Compound	Symmetry	Method	Mixing enthalpy with respect to Fd-3m Cd2PbO4 and Fd-3m Mg2PbO4 [meV atom⁻¹]
ordered Mg1.5Cd0.5PbO4	R-3m, no. 166	LDA	25.82